Computed values

| Compound | Symmetry | Theory | ΔE$_f$ [eV/atom] |
|---|---|---|---|
| NbPdPt | Imm2, No. 44 | r2SCAN | -0.63 |
| Ba$_2$GeSe | Cmcm, No. 63 | r2SCAN+rVV10 | -1.53 |
| Mn$_2$Fe$_3$Al$_4$ | P$\bar{3}$m1, No. 164 | r2SCAN | -0.23 |
| MgZrTi$_2$ | P4mm, No. 99 | r2SCAN | 0.04 |
| Gd2NF3 | Ibam | r2SCAN | -3.47 |
| InZrS$_2$ | R$\bar{3}$m, No. 166 | r2SCAN+rVV10 | -1.32 |
| TlMoO$_2$F$_3$ | Imma, No. 74 | r2SCAN+rVV10 | -2.35 |
| SrPt$_4$In | F$\bar{4}$3m, No. 216 | r2SCAN | -0.69 |
| RbCoVSe$_3$ | P2$_1$/m, No. 11 | r2SCAN | -0.90 |
| LaPd6Au6 | Immm | r2SCAN | -0.34 |
| Ni$_3$Zn | Pmmn, No. 59 | r2SCAN | -0.09 |
| Ba$_2$Pd$_6$SnGe | C2/m, No. 12 | r2SCAN | -0.64 |